Simulation summary

Within r²SCAN+rVV10, the etch step *TiF + *F → TiF2(g) (the Ti is an adatom, and takes F from the terrace) on Ti(0001) with a terrace F density of 7.6 per nm² (1.19 nm² cell) (remark: not checked against measurements; r2SCAN+rVV10's magnetism here may be an artefact) is found to have a reverse barrier from the adsorbed products of 0.25 eV.
Within RPBE//rev-vdW-DF2, the surface reaction HCOOH(ad) → HCOO(ad) + H(ad) on ethylbenzene-modified Ru(0001) (1.3 molecules nm⁻²) (1.59 nm² cell, PhEt: ethylbenzene) (remark: the clean surface's cell may differ in width) is found to have a transition-state destabilization relative to the clean surface, both energies referenced to the gas (positive = less stable) of 0.10 eV.
Within ωB97M-V//r²SCAN+rVV10, the reaction O-H* + Mo(NtBu)2(NMe2)2 → O-Mo(NtBu)2(NMe2)* + HNMe2 (Mo(NtBu)2(NMe2)2 = bis(tert-butylimido)bis(dimethylamido)molybdenum) at a full inhibitor layer of bis(dimethylamino)dimethylsilane (bound by SiMe2(NMe2)2 + H* → SiC4H12N* + C2H7N; 2.1 per nm²), less one molecule per cell, on amorphous SiO₂ with 4.1 OH per 100 Å² of surface (1.45 nm² cell) (remark: not checked against measurements; one patch of a glass that a learned potential made; the reference layer relaxed to a lower form; the slab has a lower form) is found to have a reaction energy with the products still adsorbed, referenced to the separated reactants of -1.54 eV and a net reaction energy with reactants and products at infinite separation of -1.01 eV.
gaseous Ru(CO)4(SMe2)⁻ (doublet, in loosely held pieces, anion of: tetracarbonyl(dimethyl sulfide)ruthenium) was studied in ωB97X-D3(BJ), where its minimum internuclear distance r_min(Ru–C) equals 1.864 Å and its Ru–S separation equals 4.905 Å.
the reaction Rh(Me-amd)(CO)2* → Rh(CH3NC(CH3)NCH2)(CO)2* + H* on Al/Rh-terminated RhAl(110) (Me-amd: N,N'-dimethylacetamidinate) was studied in rev-vdW-DF2, where its r(C···H) of the scissile bond in the transition structure equals 2.00 Å, its magnitude of the imaginary frequency at the transition state in the rigid-slab approximation equals 394 cm⁻¹, its transition-state net Bader charge of the adsorbate equals -0.62 e and its zero-point energy contribution to the forward activation barrier equals -0.19 eV.
Within r²SCAN with a full core hole, an O atom (neighbours Ga at 1.95 Å (which has 4 O), Zn at 2.11 Å (4 O), Zn at 2.17 Å (5 O), In at 2.20 Å (5 O); 2.24 Å from the defect) at an O vacancy (charge +2; the missing O was bonded to 1 In, 1 Ga and 2 Zn; nearest metals Zn at 1.9 Å, Ga at 2.4 Å, Zn at 2.5 Å, In at 2.6 Å and Ga at 3.4 Å) in amorphous InGaZnO₄ (a-InGaZnO₄) (1 eV broadening, energy scale calibrated to ZnO's measured peak) (remark: such values missed their lab check; a learned potential made the glass; includes a lasting rearrangement of the glass) is found to have an oxygen K-edge XAS onset (0.25 Mb cross-section threshold) of 532.29 eV, a spectral centroid Ec of the oxygen K-edge absorption in the range 528 to 548 eV of 538.11 eV, an O K-edge NEXAFS peak position (1st of 2) of 533.9 eV and an energy position of oxygen K-edge XANES peak 2 of 2 of 540.5 eV.
the gas-phase dissociative electron attachment e⁻ + CF2CFCF2 → CF2=C=CF2 + F⁻ (parent molecule: pentafluoroallyl radical) was studied in ωB97M-V//ωB97X-D3(BJ) (remark: not checked against measurements), where its thermodynamic threshold (T = 0 K) equals -0.60 eV.
Within r²SCAN with HSE06 band edges, a Ce atom occupying a Ti lattice site in anatase TiO₂ in I4₁/amd (remark: the carriers may be the host's own; a charge may not be stable; a further charge may be stable; not checked against measurements) is found to have a highest stable charge q of 3 e.
Within transition-state theory on r²SCAN+rVV10, the reaction Ta(NMe2)5 → TaC8H24N4* + C2H6N* (Ta(NMe2)5 = pentakis(dimethylamido)tantalum) on bare Mo(110) (1.12 nm² cell, gas at 10 Pa) (remark: this method missed its lab check on sticking probabilities; the adsorbed molecule has a nearly broken bond; the saddle may be that of another motion; with estimated vibrations) is found to have a common logarithm of the net per-site reaction rate in s⁻¹ at 150 °C, competition from other reactions ignored of -1.1, a common logarithm of the net per-site reaction rate in s⁻¹ at 250 °C, competition from other reactions ignored of 1.7, a common logarithm of the net per-site reaction rate in s⁻¹ at 350 °C, competition from other reactions ignored of 3.4 and a common logarithm of the net per-site reaction rate in s⁻¹ at 450 °C, competition from other reactions ignored of 3.9.
the gas-phase protolysis IrCl3 + CH3OH → Ir(CH3O)Cl2 + HCl was studied in collision-limit rate theory on PW6B95-D3(BJ)//ωB97X-D3(BJ) (remark: the same calculation in ωB97M-V missed its lab check on rates; no saddle was found, and the real rate may be far lower; a ground state's spin is unsure; needs a change of spin, so may be far slower; the pair may be trapped as a complex; a second search found a slower path, over a saddle; strong spin-orbit coupling is left out), where its log10 k (upper bound, k in cm³ molecule⁻¹ s⁻¹, singlet path, high-pressure limit, 100 °C) equals -14.0, its log10 k (upper bound, k in cm³ molecule⁻¹ s⁻¹, singlet path, high-pressure limit, 200 °C) equals -13.4, its log10 k (upper bound, k in cm³ molecule⁻¹ s⁻¹, singlet path, high-pressure limit, 300 °C) equals -12.9 and its log10 k (upper bound, k in cm³ molecule⁻¹ s⁻¹, singlet path, high-pressure limit, 400 °C) equals -12.6.
Within r²SCAN+rVV10, the band of the antisymmetric Al-N stretch of NH bonded to three Al (mixed with the skeletal bend at NH bonded to three Al; skeletal bend at Al bonded to F and three N; 7 modes per cell) on AlN(10-10), with one F on each top Al and one H on each top N (0.9 nm² cell) is found to have a ν̃_harm of the band's lowest-wavenumber component of 651 cm⁻¹ and a ν̃_harm of the band's highest-wavenumber component of 657 cm⁻¹.
An ordered monolayer of the alkene C6H12 (Si-H* + R-CH=CH2 → Si-CH2CH2R*, R = butyl) on Si(111) with a full monolayer of atomic H in atop positions (5.21 molecules per nm², 2 per cell) was studied in BEEF-vdW on rev-vdW-DF2 geometries (remark: this kind of calculation missed its lab check; such changes were mostly too negative), where its vacuum level shift ΔE_vac on coating, excluding band bending equals -0.89 eV.
Within r²SCAN, a Zn atom (bonded to 4 O; 2.84 Å from the defect) at interstitial H (charge -1; as H on metal; nearest metals Ga at 1.7 Å, Zn at 2.0 Å, Zn at 2.4 Å, Zn at 2.8 Å and Zn at 3.2 Å) in amorphous In-Ga-Zn-O (In:Ga:Zn = 2:1:3) (remark: not checked against measurements; a learned potential made the glass; usually not the lowest form at this charge; without the cell's charged background, about 0.2 eV higher per unit of positive charge; with the core hole its sign may differ) is found to have an initial-state Zn 1s core-level binding energy shift relative to the Zn average in the defect-free film of -0.09 eV and a change in the atom's initial-state Zn 1s binding energy on introducing the defect of 0.01 eV.
Within ωB97M-V//ωB97X-D3(BJ), the gas-phase dissociative electron attachment e⁻ + SiH3(CH2tBu) → SiH2(CH2tBu) + H⁻ (remark: not checked against measurements) is found to have a thermodynamic threshold (T = 0 K) of 3.18 eV.
Sb on C's site in C in Fd-3m (charge +1) was studied in r²SCAN, where its distance of the antimony atom from its nominal lattice position equals 0.00 Å.
The reaction PhSH → SPh* + H* (by S-H scission; PhSH = benzenethiol) on amorphous Al2O3 with 7.2 OH per nm² (1.11 nm² cell, gas at 10 Pa) was studied in transition-state theory on optB88-vdW//r²SCAN+rVV10 (remark: r2SCAN+rVV10 missed its lab check on sticking probabilities; one patch of a glass that a learned potential made; the product can fall back, so it assumes a further step that takes 1 s; the slab has a lower form; with estimated vibrations), where its common logarithm of the net per-site reaction rate in s⁻¹ at 150 °C, competition from other reactions ignored equals -4.2, its common logarithm of the net per-site reaction rate in s⁻¹ at 250 °C, competition from other reactions ignored equals -6.2, its common logarithm of the net per-site reaction rate in s⁻¹ at 350 °C, competition from other reactions ignored equals -7.7 and its common logarithm of the net per-site reaction rate in s⁻¹ at 450 °C, competition from other reactions ignored equals -8.7.